DFT results

trigonal Nb2TiSiC4 (P3m1, No. 156), substitutional Ta on the Nb site (Ta_Nb) (site 2 of 2), on 1 of 8 sublattice sites by r2SCAN-L → density of states within about 0.4 eV of the Fermi level 0.433 states/eV per atom
InGa5As3Sb3 (P1), Hg substituting for Ga (site 4 of 5), 1 in 20 by HSE (remark: doubtful) → substitution energy 1.3 eV
orthorhombic Sc-Hf-Ag compound ScHfAg (Pnma, No. 62), (100) face, 9.5-Å-thick slab by r²SCAN → work function 3.5 eV
Sc2AsSe (P63/mmc) by LDA → density of states within about 0.4 eV of the Fermi level 0.437 states/eV per atom
MnNi2Al3 (P4/mmm) by GGA-PBEsol (remark: without LO-TO splitting) → top optical phonon 359 cm-1
monoclinic lanthanum gold sulfide LaAuS2 (Pc, No. 7), neutral vacant S site (Va_S) (next to 2 Au), supercell size: 32 atoms by GW (G0W0 from r2SCAN) → calculated widest gap near the Fermi level 2.934 eV, calculated gap between filled and empty levels 2.934 eV
rhombohedral elemental ruthenium (R-3m, No. 166), (11-20) face, 5.4-Å-thick slab by r2SCAN+SOC → density of states within about 0.2 eV of the Fermi level 1.142 states/eV per atom
MoZn3 (Pm-3m), (111) surface, 11.0 Å film by MS1 → work function 4.5 eV
monoclinic Ag-Rh-Co-Al compound Ag3Rh3Co6Al4 (Cm, No. 8) by HSE → net moment 0.7 μB/atom
orthorhombic Cu4Zn2SnGeSe8 (Amm2, No. 38) by vdW-DF (remark: doubtful: it includes the strain energy of another functional's geometry) → energy of mixing from Cu2ZnSnSe4 and Cu2ZnGeSe4 in the I-42m structure 1.713 meV/atom
tetragonal Ru-Au-Al compound Ru4AuAl5 (P4/mmm, No. 123), (110) face, 8.6-Å-thick slab by r²SCAN → mean distance to the nearest neighbour 2.542 Å, distance between the film's outermost nuclei 6.822 Å, shortest distance between two atoms 2.452 Å
Ni5GaSe8 (I-4m2), P substituting for Se (next to 1 Ga and 3 Ni), 1 in 16 by GGA-PBEsol → substitution energy 0.2 eV
orthorhombic chromium diarsenide (Pnn2, No. 34) by HSE → calculated gap between filled and empty levels 0.000 eV, largest spin moment on one atom 3.005 μB
hexagonal lanthanum carbide LaC8 (P6/mmm, No. 191) by GGA-PBEsol → lowest optical phonon at the zone centre (negative if imaginary) 124.5 cm⁻¹
tetragonal SrRu2SiP (I4mm, No. 107), (100) face, 6.2-Å-thick slab by HSE (remark: doubtful: it includes the strain energy of another functional's geometry) → surface energy 1.9 J/m2
tetragonal indium gallium nitride InGa3N4 (P-4m2, No. 115), neutral vacant In site (Va_In), supercell size: 32 atoms by r²SCAN → mean outward shift of the defect site's first shell of neighbours 0.140 Å, largest shift of a host atom 0.141 Å
monoclinic PbCdOCl2 (P21/c, No. 14), (010) face, 6.0-Å-thick slab by HSE → calculated smallest direct gap 4.728 eV
BeHgZn2S4 (R3m) by GLLB-SC → calculated widest gap near the Fermi level 2.066 eV, calculated gap between filled and empty levels 2.066 eV
AlTe (C2/m), sheet, 2 layers by HSE06@PBE → ionization energy 5.3 eV
trigonal Pt3TeS2Se3 (P3m1, No. 156), neutral Se self-interstitial (Se_i), supercell size: 36 atoms by LDA → density of states within about 0.4 eV of the Fermi level 0.273 states/eV per atom
CuRhGe (P-62m), Al substituting for Ge (next to 6 Cu and 3 Rh), 1 in 9 by rMS-RPBEl → density of states within about 0.4 eV of the Fermi level 0.332 states/eV per atom
monoclinic cadmium tantalum niobium oxide Cd2TaNbO7 (Cm, No. 8) by HSE → calculated band gap 4.9 eV
orthorhombic GeSi6C (Pmm2, No. 25), substitutional As on the Si site (As_Si) (site 1 of 6), on 1 of 48 sublattice sites by HSE → density of states within about 0.4 eV of the Fermi level 0.077 states/eV per atom
MgZnAl4O8 (R3m), S substituting for O (next to 2 Al, 1 Mg and 1 Zn), 1 in 16 by HSE (remark: doubtful: it includes the strain energy of another functional's geometry) → substitution energy 5.5 eV
monoclinic zinc molybdenum fluoride ZnMoF6 (C2/m, No. 12), two-dimensional (2D) nanosheet, 1L by r2SCAN+rVV10 → energy of formation -2.6 eV/atom
rhombohedral silver zirconium chloride Ag2ZrCl6 (R-3, No. 148) by GGA-PBEsol → calculated smallest direct gap 2.503 eV
Cu4TeSe5 (Pmmn) by LDA → density of states within about 0.4 eV of the Fermi level 0.574 states/eV per atom
trigonal Fe-Co-Ga compound FeCo3Ga2 (P-3m1, No. 164), substitutional Mn on the Fe site (Mn_Fe), Mn doping level: 25% by HISS (remark: doubtful: the run may have ended in a false, metastable or unconverged electronic or spin state) → density of states within about 0.4 eV of the Fermi level 0.421 states/eV per atom, spin polarisation near the Fermi level -46.86 %, net spin moment of the cell 28.53 μB
monoclinic Al2B4N5As (Cm, No. 8) by r²SCAN → lattice constant a 15.01 Å, lattice constant b 2.882 Å, lattice constant c 5.013 Å
trigonal strontium bismuth oxide SrBi2O6 (P-31m, No. 162), substitutional Mg on the Bi site (Mg_Bi), on 1 of 6 sublattice sites by r²SCAN → substitution energy 1.3 eV
trigonal K3NaP2O6F2 (P-3m1, No. 164), neutral vacant F site (Va_F), supercell size: 42 atoms by HSE → mean outward shift of the defect site's first shell of neighbours -0.140 Å, largest shift of a host atom 0.140 Å
BaCaCdPAs (Cmc21) by PET-MAD-S 1.6+D3(BJ) (machine-learned potential) → energy of formation -1.2 eV/atom